Computed values

Within HISS, an H-decorated O vacancy near the Al₂O₃ interface on the Ga-terminated GaAs(001) surface (0.1 Å into the amorphous Al2O3 from interface 1, the upper cation-terminated (001) face of GaAs against Al2O3) (remark: one site in one model; a metastable level in HSE06; the same calculation in HSE06 missed its lab check) is found to have a transition level above valence band of GaAs (0/-1) of 0.86 eV.